formula & system & functional & remark & result \\
\hline
a-SiO$_{2}$ with an OH site density of 4.1 sites/nm² & trimethylindium adsorbed on a full inhibitor layer of (dimethylamino)trimethylsilane (bound by SiMe3(NMe2) + H* → SiC3H9* + C2H7N; 2.8 per nm²), 1.45 nm² supercell & transition-state theory on HSE06-D3(BJ)//r²SCAN+rVV10 & not checked against measurements; one patch of a glass that a learned potential made; the slab has a lower form; with estimated vibrations & k$_{B}$ T² d ln k$_{des}$/dT for molecular desorption at 250 °C 0.50 eV; common logarithm of k$_{des}$ in s⁻¹ for the molecularly adsorbed species leaving intact at 150 °C 10.3; common logarithm of k$_{des}$ in s⁻¹ for the molecularly adsorbed species leaving intact at 250 °C 11.5; common logarithm of k$_{des}$ in s⁻¹ for the molecularly adsorbed species leaving intact at 350 °C 12.3 \\
bare Mo(110) surface & trimethylindium adsorbed, 1.12 nm² supercell & transition-state theory on rev-vdW-DF2//r²SCAN+rVV10 & this method missed its lab check on desorption & k$_{B}$ T² d ln k$_{des}$/dT for molecular desorption at 250 °C 0.51 eV; common logarithm of k$_{des}$ in s⁻¹ for the molecularly adsorbed species leaving intact at 150 °C 11.3; common logarithm of k$_{des}$ in s⁻¹ for the molecularly adsorbed species leaving intact at 250 °C 12.5 \\
OH-covered Cu$_{2}$O(100) (5.6 bridging OH per nm²), a model for native Cu oxide & HfCl4 adsorbed on a full inhibitor layer of bis(dimethylamino)dimethylsilane (bound by SiMe2(NMe2)2 + H* → SiC4H12N* + C2H7N; 1.4 per nm²), 1.43 nm² supercell & transition-state theory on HSE06-D3(BJ)//r²SCAN+rVV10 & not checked against measurements; with estimated vibrations & k$_{B}$ T² d ln k$_{des}$/dT for molecular desorption at 250 °C 1.69 eV; common logarithm of k$_{des}$ in s⁻¹ for the molecularly adsorbed species leaving intact at 150 °C -2.6; common logarithm of k$_{des}$ in s⁻¹ for the molecularly adsorbed species leaving intact at 250 °C 1.2; common logarithm of k$_{des}$ in s⁻¹ for the molecularly adsorbed species leaving intact at 350 °C 3.8 \\
a-HfO$_{2}$ with an OH site density of 6.7 sites/nm² & MoO2Cl2 adsorbed on a full inhibitor layer of acetylacetone (enol) (bound by Hacac + OH* → C5H7O2* + H2O; 3.3 per nm²), 1.19 nm² supercell & transition-state theory on optB88-vdW//r²SCAN+rVV10 & not checked against measurements; one patch of a glass that a learned potential made; with estimated vibrations & k$_{B}$ T² d ln k$_{des}$/dT for molecular desorption at 400 °C 0.63 eV; common logarithm of k$_{des}$ in s⁻¹ for the molecularly adsorbed species leaving intact at 250 °C 10.3; common logarithm of k$_{des}$ in s⁻¹ for the molecularly adsorbed species leaving intact at 400 °C 11.7; common logarithm of k$_{des}$ in s⁻¹ for the molecularly adsorbed species leaving intact at 550 °C 12.6 \\